Computed values

At the DFT-HSE06 level, the (10-10) surface of Ca6Pd2Ge (P-62m) (13.4 Å thick film) (remark: doubtful: it includes the strain energy of another functional's geometry) shows a surface energy of 0.6 J/m².
At the HSE12 level, the (100) surface of Mn5ZnGa2 (I4/mmm) (5.6 Å thick film) (remark: doubtful: it includes the strain energy of another functional's geometry) shows a surface energy of 1.0 J/m².
According to PET-MAD-S 1.6 (machine-learned potential), the (100) surface of PtAu (Cmmm) (6.9 Å thick film) has a surface energy of 1.9 J/m².
According to DFT-PBEsol, the (100) surface of VNi (P4/nmm) (8.8 Å thick film) has a surface energy of 3.0 J/m².
According to DFT-r2SCAN, the (0001) surface of Pt3Sn (P6_3/mmc) (9.2 Å thick film) has a surface energy of 1.2 J/m².
At the TPSS level, the (110) surface of pyrite-type GeN2 (8.3 Å thick film) (remark: doubtful: it includes the strain energy of another functional's geometry) shows a surface energy of 2.3 J/m².
At the DFT (LDA) level, the (100) surface of SrCuNiP2 (I-4m2) (8.0 Å thick film) (remark: doubtful: it includes the strain energy of another functional's geometry) shows a surface energy of 1.2 J/m².
At the HISS level, the (101) surface of Fe4Pt5Ni (P4/mmm) (10.6 Å thick film) (remark: doubtful: it includes the strain energy of another functional's geometry) shows a surface energy of 1.8 J/m².